Au2Nb3 [I4/mmm]; r²SCAN; mass per unit volume 12.63 g/cm^3; E_compound − E_competing phases -34 meV per atom; cohesive energy 5.39 eV per atom; DOS at the Fermi level 0.68 per eV per atom
Fe4Ge4Zr3 [Immm]; r2SCAN+DMFT at 600 K with a fixed double counting, paramagnetic, from the conductivity under 0.5 eV; DMFT plasma frequency from the optical conductivity below 0.5 eV 3.35 eV